Computed values

| Crystal | Symmetry | Theory | Average volume per atom [Å³ per atom] |
|---|---|---|---|
| ReTe2 | P-1 | r2SCAN+rVV10 | 26.0 |